With Tersoff (force field), we obtain for 2H-SiC (starting from the wurtzite structure) a total energy with respect to the P63mc structure (form 1) of 0.00 meV atom⁻¹. With PBE+D3, we obtain for 6H-ZnS (space group P6$_{3}$mc, #186) (P63mc (form 2) before relaxation) a total energy with respect to the P63mc structure (form 1) of -0.39 meV atom⁻¹. With DFT (PBE), we obtain for HgS (space group P6$_{3}$mc, #186) (P63mc (form 2) before relaxation) (remark: doubtful: it includes the strain energy of another functional's geometry) a total energy with respect to the P63mc structure (form 1) of 0.36 meV atom⁻¹.